| compound | space group | method | mean distance from the Mo site to its 16 nearest neighbours [Å] |
|---|---|---|---|
| Nb2Mo2Cr6CoNi | P2/m | r2SCAN | 2.830 |